First-principles data

Within r2SCAN, the point defect Sr_{Ba} (8-fold site) in Sc2Ba2O5 (P4/mmm) (1 out of 8) is found to have a computed maximum gap around the Fermi energy of 2.039 eV and a computed energy gap between occupied and unoccupied states of 2.039 eV. The point defect Sn_{Co} in CoTa2 (I4/mcm) (1 out of 8) was studied in PBEsol, where its density of states within about 0.4 eV of the Fermi energy equals 0.946 states/eV per atom. The point defect H_{i}^{0} in Pd2YLa (P4/mmm) (32-atom supercell, referenced to the pure elements) was studied in r2SCAN, where its formation energy E_f equals -0.4 eV. Within vdW-DF3-opt2, the (101) surface of Ba2La4As3N2 (I4/mmm) (4.8 Å film) is found to have a work function of 2.4 eV. ZnCd5S2Se4 (10-10) (P31m) (6.3-Å-thick slab) was studied in PBEsol, where its CBM depth below vacuum equals 4.0 eV. Within rev-vdW-DF2, the (10-10) surface of LaScCu4 (P6/mmm) (3.7 Å film) (remark: doubtful: it includes the strain energy of another functional's geometry) is found to have a surface energy σ of 1.5 J/m^2. ordered Nb2BSn0.5Ge0.5 (11-20) (P-6m2) (6.5-Å-thick slab) was studied in r2SCAN, where its density of states within about 0.2 eV of the Fermi energy equals 0.550 states/eV per atom. Within PET-OMat-S (machine-learned potential), the point defect V_{Cs}^{0} (next to 2 As, 4 Ca, 4 Cs and 4 P) in ordered CsCaP0.5As0.5 (P4mm) (48-atom supercell, referenced to the pure elements) is found to have a formation energy E_f of 0.8 eV. Ni5Sc4Sr (P4/mmm) was studied in PBEsol, where its lowest zone-centre optic mode frequency (negative when imaginary) equals 48.65 cm^-1. Within HSE06, Pt2Tl2O7 pyrochlore is found to have a computed maximum gap around the Fermi energy of 1.933 eV and a computed energy gap between occupied and unoccupied states of 1.933 eV. A sheet of In4Al3GaS6Se2 was studied in PBEsol, where its ΔE_mix vs. isostructural 2D In2Ga2S3Se and 2D In2Al2S3Se equals 4.909 meV atom⁻¹. Within LDA, Mn5Te6 (R-3) (remark: doubtful: it includes the strain energy of another functional's geometry) is found to have a ΔH_f of 0.0 eV/atom. Mg3Sn5O8 (Cmm2) was studied in rev-vdW-DF2, where its cell volume per atom equals 18 Å3/atom. AlZnY2 (P4/mmm) was studied in r2SCAN, where its unit cell dimension a equals 3.559 Å and its lattice constant c equals 7.273 Å. Within r2SCAN, Y substituting for U in U2Co2In (P4/mbm) (1 in 12) is found to have a substitution energy E_sub of -1.2 eV. Within PET-OMat-S+D3(BJ) (machine-learned potential), the point defect Bi_{Te} (site 1 of 3) in magnesium telluride (R3m) (1 out of 21) is found to have a substitution energy E_sub of 2.3 eV. The point defect Si_{Cu} in 2H-CuYO2 (dopant: Si, 12.5%) was studied in HSE06 (remark: doubtful), where its computed maximum gap around the Fermi energy equals 0.841 eV. Experimentally, undoped CuYO2 (phase not stated) has an optical gap of 3.5 eV. BaCuO6I (P312) was studied in r²SCAN+rVV10, where its max. atomic spin moment m_s equals 1.013 μ_B. The point defect V_{K}^{0} in RhNaK2H6 (P-3m1) (30 atoms per supercell) was studied in r2SCAN, where its average nearest-neighbor outward relaxation at the defect site equals 0.159 Å and its max. displacement of host atoms equals 0.308 Å. Within TM, the (110) surface of HfZrGa2 (I41md) (6.8 Å film) is found to have a work function of 4.4 eV. The point defect As_{O} (2-fold site) in InSeO3F (P2_1/m) (1 out of 12) was studied in MACE-MPA-0 (machine-learned potential), where its substitution energy E_sub equals 4.2 eV. The point defect Rh_{Cu}^{0} in CuRh2Si (P4/mmm) (32 atoms per supercell) was studied in r2SCAN, where its average nearest-neighbor outward relaxation at the defect site equals 0.007 Å and its max. displacement of host atoms equals 0.091 Å. GaMo4GeC2 (11-20) (P-6m2) (7.7-Å-thick slab) was studied in HISS (remark: doubtful: it includes the strain energy of another functional's geometry), where its surface energy σ equals 2.3 J/m^2. Within HSE06, Ga3Co4Ge (110) (P4/mmm) (10.0-Å-thick slab) is found to have a net magnetization of 0.7 μ_B/atom. Within B1WC, the point defect Pt_{W} in strontium tungsten oxide (C2/c) (1 out of 4) (remark: doubtful) is found to have a computed maximum gap around the Fermi energy of 1.538 eV. Within LDA, ordered Rb0.5K0.5ZnP (P-3m1) is found to have an effective mass of electrons of 0.12 m_e. Within LDA, ordered InP0.5Sb0.5 (110) (Amm2) (3.6-Å-thick slab) is found to have a work function of 4.6 eV. Within SOGGA11, ZnTiHfN (Cmcm) is found to have a cell volume per atom of 14 Å3/atom. The (101) surface of Ti4CoGe3 (I4/mcm) (8.8 Å film) was studied in HISS, where its computed E_g equals 0.0 eV. AuBa (Pnma) was studied in optB88-vdW, where its computed E_g equals 0.0 eV. Within HISS, MgLiFrTe2 (100) (I-4m2) (11.5-Å-thick slab) (remark: doubtful: the cells may differ in a second way, such as a distortion that only some of them made, so their differences needn't come from the stated change) is found to have a computed direct band gap of 2.517 eV. A neutral Br-on-Ge antisite in Cs2GeBr6 (Fm-3m) (36-atom cell) was studied in r2SCAN, where its total spin magnetic moment of the cell equals 1 μ_B and its max. atomic spin moment m_s equals 0.351 μ_B.